Within revPBE, rock-salt HfN is found to have a N(E) within ~0.2 eV of EF of 0.300 states/eV per atom and a mean Fermi velocity ⟨vF⟩ of 10.97 10⁵ m/s.